Relaxed structures from a DFT study of Si on Al's site at the Sb core of the 30° Shockley partial in AlSb (F-43m)

They can include metastable forms and reference structures, such as a clean host or a free molecule. Learned potentials proposed many of the starting structures, and made any amorphous part.

The defect in the dipole's cell (Al287Sb288Si, charge +1), relaxed in r2SCAN:
576
Lattice="23.3494 -21.4254 1.0394 22.1577 21.4254 -0.9375 0 0 17.4789" pbc="T T T"
Sb 13.614 10.247 -0.398
Al 16.155 11.131 -0.26
Al 31.298 11.14 -0.331
Sb 18.719 6.666 -0.208
Sb 26.313 6.671 -0.177
Al 21.258 7.554 -0.174
Al 28.83 7.555 -0.238
Sb 21.226 10.229 -0.189
Sb 28.793 10.228 -0.242
Al 23.754 11.119 -0.185
Sb 16.184 13.811 -0.233
Al 18.724 14.698 -0.155
Al 26.273 14.686 -0.18
Sb 23.877 3.108 -0.089
Al 18.836 3.995 -0.13
Al 26.395 3.999 -0.117
Sb 23.755 13.795 -0.146
Sb 18.793 17.374 -0.063
Sb 26.302 17.363 -0.097
Si 16.545 0.448 0.049
Al 24.016 0.439 0.04
Al 21.331 18.283 -0.037
Sb 14.135 -0.469 0.131
Al 14.163 -3.189 0.298
Al 29.272 -3.117 0.254
Sb 31.911 -7.559 0.422
Sb 34.465 -3.91 0.417
Al 11.691 -6.868 0.498
Al 34.444 -6.614 0.525
Sb 11.721 -4.23 0.504
Sb 9.141 -7.627 0.641
Al 6.646 -3.152 0.77
Al 37.027 -3.066 0.911
Sb 6.719 -0.458 0.925
Al 4.263 0.487 1.042
Sb 44.904 -0.462 1.165
Al 42.402 0.446 1.232
Sb 4.611 3.145 1.319
Sb 37.195 -0.407 1.367
Al 7.175 4.018 1.393
Sb 7.235 6.696 1.494
Al 37.58 4.075 1.616
Sb 37.62 6.738 1.655
Al 9.784 7.555 1.703
Sb 12.43 3.083 1.827
Sb 35.073 3.255 1.81
Al 32.588 7.615 1.804
Sb 32.568 10.277 1.83
Al 12.344 11.172 1.762
Sb 14.92 6.666 1.859
Sb 30.095 6.677 1.939
Sb 17.431 10.243 1.936
Sb 10.461 -0.672 1.994
Al 14.956 3.988 1.982
Al 30.163 4.001 2.005
Sb 22.53 6.676 2.02
Al 17.452 7.568 1.966
Al 25.054 7.56 2.008
Sb 25.015 10.231 1.996
Al 19.966 11.129 1.994
Al 27.534 11.114 1.951
Sb 19.979 13.805 2.032
Sb 27.523 13.786 1.986
Al 22.507 14.698 2.049
Sb 32.74 -0.455 2.12
Sb 20.091 3.127 2.085
Sb 27.656 3.107 2.072
Al 22.619 4.008 2.086
Sb 22.562 17.374 2.141
Al 25.085 18.282 2.115
Sb 25.303 -0.459 2.222
Al 27.816 0.435 2.183
Al 20.251 0.468 2.22
Sb 17.71 -0.422 2.252
Al 12.829 0.473 2.279
Sb 20.402 -18.299 2.395
Al 22.92 -17.39 2.358
Sb 22.99 -14.713 2.441
Al 22.992 -6.691 2.449
Sb 22.931 -4.016 2.378
Al 17.863 -3.136 2.379
Al 25.455 -3.129 2.381
Al 17.972 -13.809 2.505
Al 25.516 -13.822 2.452
Sb 17.976 -11.137 2.533
Sb 25.544 -11.144 2.483
Al 20.492 -10.251 2.485
Al 28.076 -10.258 2.53
Sb 20.471 -7.575 2.468
Sb 28.071 -7.58 2.501
Sb 15.371 -4.039 2.507
Sb 30.564 -4.01 2.481
Al 33.092 -3.078 2.533
Al 15.419 -6.721 2.55
Al 30.605 -6.687 2.582
Al 10.405 -3.288 2.62
Al 35.056 0.716 2.619
Sb 33.164 -11.176 2.69
Al 12.935 -10.295 2.674
Sb 12.919 -7.629 2.71
Sb 35.717 -7.557 2.741
Al 7.876 -6.757 2.84
Sb 7.89 -4.091 2.903
Al 38.266 -6.701 2.981
Al 8.171 0.463 2.999
Sb 38.326 -4.023 3.07
Al 40.889 -3.144 3.17
Sb 3.089 -0.46 3.232
Al 0.593 0.459 3.298
Sb 41.154 -0.475 3.398
Al 38.656 0.398 3.503
Sb 8.501 3.087 3.561
Sb 38.804 3.099 3.751
Sb 11.073 6.621 3.917
Al 36.367 7.605 3.86
Al 11.069 3.921 3.951
Al 33.87 4.175 4.005
Sb 33.829 6.815 3.996
Al 13.612 7.545 4.027
Sb 13.615 10.241 3.969
Al 31.309 11.134 4.036
Al 28.836 7.565 4.128
Sb 28.797 10.237 4.126
Al 16.153 11.137 4.111
Sb 16.175 13.819 4.14
Sb 16.26 3.127 4.196
Sb 31.427 3.104 4.177
Al 18.799 4.014 4.248
Sb 18.728 6.683 4.166
Sb 26.32 6.672 4.19
Al 21.262 7.566 4.199
Sb 21.233 10.239 4.18
Al 23.76 11.128 4.185
Sb 23.768 13.804 4.221
Al 18.715 14.7 4.219
Al 26.29 14.697 4.188
Al 31.521 0.408 4.33
Sb 23.879 3.11 4.281
Al 26.393 3.998 4.251
Sb 18.774 17.375 4.319
Sb 26.344 17.377 4.268
Al 21.31 18.281 4.338
Sb 21.514 -0.452 4.409
Sb 29.018 -0.461 4.413
Al 24.03 0.44 4.39
Al 16.378 0.472 4.447
Sb 24.166 -18.288 4.537
Al 21.659 -3.123 4.548
Al 19.146 -17.401 4.597
Al 26.701 -17.383 4.551
Sb 26.778 -14.707 4.64
Al 21.729 -13.822 4.635
Sb 24.256 -7.578 4.644
Al 19.202 -6.683 4.646
Sb 19.141 -3.999 4.575
Sb 26.729 -4.022 4.591
Al 29.256 -3.123 4.632
Sb 13.87 -0.472 4.574
Sb 19.213 -14.721 4.673
Al 29.316 -13.819 4.709
Sb 21.748 -11.143 4.667
Sb 29.357 -11.138 4.729
Al 16.719 -10.26 4.729
Al 24.272 -10.255 4.664
Sb 16.696 -7.587 4.72
Al 26.786 -6.696 4.672
Al 14.092 -3.145 4.681
Sb 14.213 -11.163 4.826
Al 31.897 -10.248 4.85
Sb 31.916 -7.555 4.792
Sb 34.484 -3.908 4.782
Al 11.624 -6.703 4.878
Al 34.452 -6.613 4.891
Sb 11.588 -4.003 4.893
Sb 9.128 -7.621 5.01
Al 6.71 -3.155 5.135
Sb 6.982 -0.472 5.237
Al 35.116 0.715 5.234
Al 37.068 -3.1 5.259
Al 4.449 0.457 5.372
Sb 44.825 -0.461 5.558
Al 42.325 0.449 5.638
Sb 37.432 -0.475 5.715
Sb 4.639 3.129 5.678
Al 7.191 4.008 5.744
Sb 7.247 6.689 5.851
Al 37.607 4.078 5.955
Sb 37.628 6.74 6.024
Sb 35.117 3.232 6.133
Al 9.791 7.555 6.065
Al 12.345 11.173 6.128
Sb 12.395 3.052 6.22
Sb 14.9 6.669 6.246
Al 32.58 7.624 6.207
Sb 32.564 10.283 6.214
Al 14.936 3.991 6.346
Al 30.15 4.005 6.342
Sb 30.088 6.68 6.308
Al 17.44 7.565 6.335
Sb 17.429 10.241 6.304
Al 27.532 11.108 6.323
Sb 20.086 3.121 6.443
Sb 27.645 3.107 6.442
Sb 22.532 6.675 6.388
Al 25.055 7.557 6.375
Sb 25.013 10.229 6.366
Al 19.965 11.127 6.362
Sb 19.983 13.803 6.397
Sb 27.515 13.779 6.362
Al 22.511 14.698 6.414
Sb 32.959 -0.394 6.474
Al 22.609 4.005 6.454
Sb 22.57 17.375 6.499
Al 25.092 18.287 6.469
Sb 17.758 -0.453 6.579
Sb 25.258 -0.461 6.608
Al 27.763 0.434 6.581
Al 20.257 0.454 6.577
Al 22.907 -17.387 6.732
Sb 20.386 -18.296 6.77
Sb 22.984 -14.71 6.813
Al 25.51 -13.812 6.824
Sb 20.461 -7.565 6.838
Al 22.984 -6.687 6.822
Sb 15.377 -4.042 6.842
Sb 22.918 -4.013 6.751
Sb 30.588 -3.988 6.846
Al 17.872 -3.125 6.756
Al 25.441 -3.129 6.754
Al 12.653 0.437 6.816
Al 17.977 -13.805 6.873
Sb 17.977 -11.133 6.907
Sb 25.544 -11.135 6.853
Al 20.49 -10.242 6.855
Al 28.078 -10.248 6.903
Sb 28.08 -7.569 6.871
Al 15.422 -6.718 6.905
Al 33.123 -3.044 6.891
Al 12.934 -10.299 7.01
Sb 12.922 -7.636 7.004
Al 30.616 -6.67 6.95
Sb 33.167 -11.176 7.057
Sb 35.714 -7.556 7.113
Al 7.866 -6.77 7.219
Al 10.368 -3.282 7.195
Sb 7.861 -4.109 7.311
Al 38.26 -6.696 7.362
Sb 38.308 -4.016 7.468
Sb 3.129 -0.453 7.526
Al 40.868 -3.133 7.553
Al 0.628 0.46 7.614
Al 7.997 0.49 7.556
Sb 10.363 -0.664 7.81
Sb 41.061 -0.457 7.82
Al 38.554 0.473 7.964
Sb 8.459 3.117 7.953
Sb 38.787 3.147 8.135
Al 36.362 7.611 8.227
Al 11.046 3.935 8.323
Al 33.868 4.052 8.348
Sb 11.063 6.632 8.29
Sb 13.613 10.254 8.341
Sb 33.853 6.724 8.354
Al 13.601 7.563 8.401
Al 31.293 11.134 8.409
Sb 16.278 3.117 8.549
Sb 31.391 3.131 8.535
Sb 18.733 6.69 8.531
Al 28.827 7.551 8.502
Sb 28.79 10.224 8.498
Al 16.156 11.135 8.479
Sb 16.185 13.815 8.506
Al 31.602 0.468 8.616
Al 18.801 4.021 8.604
Al 26.388 3.997 8.623
Sb 26.311 6.668 8.562
Al 21.264 7.569 8.566
Sb 21.232 10.241 8.551
Al 23.758 11.125 8.555
Sb 23.756 13.8 8.593
Al 18.725 14.7 8.584
Al 26.273 14.688 8.559
Sb 26.298 17.364 8.642
Sb 29.088 -0.451 8.746
Sb 23.872 3.107 8.651
Sb 18.794 17.376 8.676
Al 21.332 18.284 8.703
Sb 21.481 -0.45 8.8
Al 23.996 0.437 8.78
Al 16.565 0.462 8.786
Sb 24.175 -18.288 8.896
Al 26.709 -17.385 8.906
Al 21.642 -3.121 8.923
Sb 14.115 -0.49 8.874
Al 19.146 -17.394 8.976
Sb 19.212 -14.715 9.046
Sb 26.783 -14.709 9
Al 21.728 -13.815 9.007
Sb 21.749 -11.135 9.037
Al 24.274 -10.249 9.035
Sb 24.26 -7.572 9.012
Al 19.189 -6.686 9.024
Al 26.79 -6.687 9.039
Sb 19.127 -4.009 8.956
Sb 26.735 -4.012 8.956
Al 14.133 -3.173 9.037
Al 29.267 -3.117 8.993
Al 29.323 -13.83 9.071
Sb 29.359 -11.146 9.096
Al 16.705 -10.259 9.1
Sb 16.678 -7.584 9.092
Sb 14.19 -11.143 9.196
Al 31.897 -10.252 9.217
Sb 31.911 -7.559 9.162
Al 11.681 -6.875 9.237
Sb 11.708 -4.244 9.245
Sb 34.466 -3.912 9.156
Al 34.446 -6.616 9.264
Sb 9.133 -7.635 9.38
Al 6.64 -3.151 9.51
Al 37.027 -3.067 9.65
Sb 6.695 -0.457 9.669
Al 4.246 0.488 9.783
Sb 44.905 -0.461 9.905
Al 42.403 0.447 9.971
Sb 37.196 -0.407 10.106
Sb 4.606 3.145 10.058
Al 7.17 4.018 10.13
Sb 7.235 6.696 10.234
Al 37.58 4.076 10.355
Sb 37.62 6.738 10.394
Al 9.784 7.556 10.44
Sb 35.073 3.255 10.549
Al 32.587 7.613 10.543
Al 12.345 11.17 10.505
Sb 12.435 3.078 10.56
Sb 14.912 6.688 10.609
Sb 32.566 10.275 10.569
Sb 10.431 -0.672 10.734
Al 14.959 4.015 10.685
Al 30.161 3.999 10.744
Sb 30.094 6.675 10.678
Al 17.449 7.575 10.7
Al 25.052 7.558 10.747
Sb 17.432 10.25 10.677
Sb 25.014 10.23 10.736
Al 19.966 11.133 10.733
Al 27.532 11.112 10.691
Sb 27.52 13.784 10.726
Sb 20.078 3.119 10.809
Sb 27.653 3.106 10.81
Al 22.603 4.004 10.822
Sb 22.529 6.675 10.758
Sb 19.98 13.808 10.772
Al 22.508 14.7 10.789
Sb 32.739 -0.456 10.858
Al 27.806 0.434 10.924
Sb 22.562 17.375 10.882
Al 25.085 18.282 10.856
Sb 25.288 -0.457 10.965
Sb 17.727 -0.448 11.044
Al 12.809 0.453 10.981
Al 20.234 0.453 10.985
Sb 20.402 -18.298 11.134
Al 22.919 -17.388 11.097
Sb 22.922 -4.01 11.116
Al 17.869 -3.122 11.142
Al 25.447 -3.127 11.122
Sb 22.99 -14.712 11.179
Al 17.971 -13.808 11.245
Al 25.516 -13.821 11.19
Sb 25.544 -11.143 11.221
Al 20.488 -10.242 11.226
Sb 20.463 -7.564 11.209
Sb 28.07 -7.58 11.239
Al 22.986 -6.685 11.19
Sb 15.373 -4.037 11.233
Sb 30.563 -4.01 11.219
Sb 17.975 -11.135 11.272
Al 28.076 -10.257 11.269
Al 15.415 -6.714 11.287
Al 30.604 -6.687 11.321
Al 33.091 -3.079 11.271
Sb 33.165 -11.176 11.43
Al 12.934 -10.297 11.413
Sb 12.918 -7.632 11.447
Al 10.394 -3.288 11.353
Al 35.056 0.715 11.357
Sb 35.718 -7.558 11.483
Al 7.872 -6.76 11.579
Sb 7.883 -4.095 11.642
Al 38.267 -6.701 11.722
Al 8.158 0.459 11.738
Sb 38.327 -4.023 11.81
Al 40.889 -3.144 11.91
Sb 3.085 -0.46 11.978
Al 0.591 0.459 12.041
Sb 41.155 -0.474 12.138
Al 38.656 0.397 12.242
Sb 8.494 3.085 12.298
Sb 38.804 3.099 12.49
Al 36.367 7.605 12.6
Al 11.063 3.923 12.667
Al 33.87 4.175 12.744
Sb 11.071 6.622 12.656
Sb 33.829 6.814 12.735
Sb 13.615 10.241 12.718
Al 13.61 7.545 12.775
Al 31.308 11.133 12.775
Sb 16.259 3.122 12.91
Sb 31.427 3.104 12.915
Sb 18.727 6.682 12.9
Sb 26.319 6.671 12.929
Al 21.26 7.565 12.935
Al 28.835 7.564 12.868
Sb 21.233 10.238 12.919
Sb 28.797 10.237 12.865
Al 16.152 11.136 12.852
Al 23.759 11.127 12.925
Sb 16.175 13.819 12.882
Al 26.29 14.696 12.928
Sb 23.876 3.109 13.014
Al 18.796 4.012 12.97
Al 26.391 3.997 12.989
Sb 23.768 13.804 12.962
Al 18.715 14.699 12.96
Sb 26.344 17.377 13.01
Al 24.028 0.44 13.144
Al 31.521 0.408 13.068
Sb 18.774 17.375 13.059
Al 21.31 18.281 13.079
Sb 21.511 -0.452 13.169
Sb 29.018 -0.462 13.15
Al 16.377 0.469 13.181
Sb 24.165 -18.288 13.277
Al 19.146 -17.401 13.336
Al 26.699 -17.382 13.291
Sb 19.14 -3.997 13.332
Sb 26.728 -4.022 13.327
Al 21.659 -3.123 13.296
Sb 13.869 -0.477 13.289
Sb 19.213 -14.721 13.412
Sb 26.778 -14.706 13.379
Al 21.729 -13.822 13.373
Al 29.315 -13.819 13.447
Sb 21.748 -11.143 13.404
Al 24.272 -10.255 13.402
Sb 24.256 -7.578 13.381
Al 19.201 -6.682 13.399
Al 26.786 -6.696 13.41
Al 14.091 -3.149 13.402
Al 29.256 -3.123 13.37
Sb 29.357 -11.138 13.468
Al 16.718 -10.26 13.468
Sb 16.695 -7.587 13.456
Sb 31.916 -7.555 13.53
Sb 34.484 -3.908 13.52
Sb 14.213 -11.163 13.565
Al 31.897 -10.248 13.588
Al 11.623 -6.705 13.612
Al 34.452 -6.613 13.631
Sb 11.587 -4.005 13.624
Sb 9.128 -7.622 13.748
Al 6.711 -3.156 13.875
Al 37.068 -3.1 13.999
Sb 6.985 -0.473 13.982
Al 35.116 0.714 13.972
Al 4.451 0.456 14.117
Sb 44.825 -0.462 14.302
Al 42.325 0.449 14.379
Sb 4.638 3.129 14.418
Sb 37.432 -0.475 14.454
Al 7.19 4.009 14.48
Sb 7.245 6.69 14.591
Al 37.607 4.077 14.694
Sb 37.629 6.739 14.764
Al 9.789 7.555 14.802
Sb 35.117 3.231 14.872
Al 32.581 7.625 14.947
Al 12.343 11.174 14.871
Sb 12.385 3.059 14.95
Sb 14.906 6.645 14.997
Sb 30.089 6.681 15.047
Sb 17.427 10.234 15.045
Sb 32.565 10.284 14.953
Al 14.933 3.956 15.056
Al 30.152 4.006 15.081
Sb 22.531 6.674 15.126
Al 17.441 7.556 15.07
Al 25.055 7.557 15.114
Sb 25.014 10.228 15.105
Al 19.963 11.122 15.102
Al 27.533 11.109 15.062
Sb 19.982 13.799 15.137
Sb 27.518 13.78 15.102
Sb 32.96 -0.394 15.211
Sb 20.091 3.123 15.17
Sb 27.646 3.107 15.18
Al 22.619 4.006 15.191
Al 22.51 14.696 15.154
Sb 22.57 17.373 15.239
Al 25.093 18.286 15.21
Sb 25.271 -0.463 15.349
Al 27.773 0.435 15.321
Al 20.266 0.466 15.343
Sb 17.731 -0.441 15.376
Sb 20.385 -18.297 15.509
Al 22.907 -17.389 15.472
Sb 22.927 -4.018 15.49
Al 17.866 -3.145 15.521
Al 25.449 -3.132 15.495
Al 12.671 0.451 15.516
Sb 22.984 -14.711 15.551
Al 17.978 -13.807 15.612
Al 25.51 -13.813 15.563
Sb 17.977 -11.135 15.646
Sb 25.545 -11.136 15.591
Al 20.492 -10.25 15.595
Al 28.079 -10.249 15.641
Sb 20.467 -7.574 15.58
Sb 28.081 -7.57 15.609
Al 15.423 -6.728 15.643
Al 22.989 -6.693 15.563
Sb 15.372 -4.048 15.569
Sb 30.59 -3.988 15.584
Al 33.123 -3.043 15.629
Al 12.934 -10.3 15.749
Sb 12.921 -7.636 15.741
Al 30.617 -6.67 15.689
Sb 33.166 -11.177 15.797
Sb 35.713 -7.555 15.854
Al 10.378 -3.284 15.927
Al 7.87 -6.769 15.958
Al 38.26 -6.696 16.103
Sb 7.869 -4.106 16.05
Sb 38.307 -4.016 16.208
Al 40.867 -3.134 16.293
Sb 3.133 -0.454 16.27
Al 8.024 0.49 16.291
Al 0.631 0.459 16.356
Sb 10.401 -0.665 16.552
Sb 41.06 -0.458 16.56
Al 38.553 0.472 16.703
Sb 8.462 3.119 16.691
Sb 38.787 3.146 16.875
Sb 11.062 6.633 17.03
Al 36.363 7.61 16.966
Al 11.044 3.939 17.061
Al 33.87 4.052 17.087
Sb 33.853 6.725 17.093
Al 13.602 7.555 17.141
Sb 16.294 3.062 17.307
Sb 31.392 3.132 17.274
Al 31.608 0.469 17.355
Sb 21.502 -0.457 17.538
Sb 29.097 -0.451 17.486
Sb 24.176 -18.289 17.637
Al 26.711 -17.386 17.647
Al 19.146 -17.396 17.715
Sb 26.782 -14.71 17.74
Al 21.729 -13.821 17.746
Sb 19.142 -4.024 17.697
Sb 26.742 -4.015 17.696
Al 21.657 -3.13 17.663
Sb 19.212 -14.717 17.785
Al 29.322 -13.83 17.811
Sb 21.752 -11.142 17.776
Sb 29.358 -11.146 17.835
Al 16.706 -10.263 17.839
Al 24.276 -10.254 17.775
Sb 16.679 -7.587 17.831
Sb 24.265 -7.577 17.752
Al 19.195 -6.704 17.765
Al 26.794 -6.69 17.779
Sb 14.19 -11.143 17.935
Al 31.896 -10.252 17.957
